With r2SCAN, we obtain for Nb3MoWAl (Cm) a ρ of 9.579 g/cc, an average nearest-neighbor distance ⟨dNN⟩ of 2.740 Å, a lattice parameter along the a axis of 9.931 Å, a b lattice parameter of 3.264 Å, a lattice parameter c of 6.583 Å and a lattice angle β of the conventional cell of 108.0 deg.
Calculations on hexagonal Hf₅TiTe₆ (P6̄2m, #189) with r2SCAN yield a ρ of 10.20 g/cc, an average nearest-neighbor distance ⟨dNN⟩ of 2.864 Å, a lattice parameter along the a axis of 6.487 Å, a lattice parameter c of 7.622 Å, a mean bond length at the Ti site for 6-fold coordination of 2.847 Å and a mean bond length at the Hf site for 6-fold coordination of 2.889 Å.
With HSE06, we obtain for orthorhombic Li₂LaSbO₄ (Imma, #74) a ρ of 5.093 g/cc, an average nearest-neighbor distance ⟨dNN⟩ of 2.067 Å, a lattice parameter along the a axis of 4.844 Å, a b lattice parameter of 4.913 Å, a lattice parameter c of 18.55 Å and a ⟨dNN⟩ for La of 2.141 Å.
With r2SCAN, we obtain for Fe4Si3Ge (Im-3m) a ρ of 7.493 g/cc, an average nearest-neighbor distance ⟨dNN⟩ of 2.392 Å, a lattice parameter along the a axis of 5.524 Å, a mean bond length at the Si site for 8-fold coordination of 2.392 Å and a mean bond length at the Ge site for 8-fold coordination of 2.392 Å.